DFT results

Y5Ga3 (P63/mcm) | PBE | ΔHf: -0.51 eV/atom
LiMn(PO4)(OH) (P-1) | r2SCAN | density: 3.34 g/cc | energy relative to competing phases: -3 meV/atom | atomization energy per atom: 4.92 eV/atom
RbMn2O3(OH) (P-1) | r2SCAN+U+rVV10 | ΔHf: -1.75 eV/atom
BeGa2S4 (I-4, #82) | G0W0@r2SCAN, before the exciton | calculated fundamental gap from G0W0 without electron–hole interaction: 4.44 eV
IrZnAl (Fdd2, #43) | r2SCAN | density: 11.50 g/cc | energy relative to competing phases: 69 meV/atom | atomization energy per atom: 4.69 eV/atom | D(EF): 0.08 per eV per atom
Sr2GeTcO6 (Cmmm, #65) | r2SCAN+rVV10 | atomic volume: 11.7 A^3/atom
NaZn2AlS4 (I-4, #82) | r2SCAN | magnetization M: 0.00 μB per atom
Li4Ag2In (C2/m, #12) | r2SCAN+rVV10 | atomic volume: 17.0 A^3/atom
AgRuF8 (P4/nmm, #129) | PBE | magnetization M: 0.22 μB per atom
MnS (P42/mnm, #136) | r2SCAN+rVV10 fit to orders, mean field | mean-field T_N from exchange constants fitted to magnetic orderings: 624 K
IrSi3P3 (Cm, #8) | r2SCAN | ε_elec from r2SCAN: 13.35
YNi2 (P6/mmm, #191) | r2SCAN | ΔHf: -0.34 eV/atom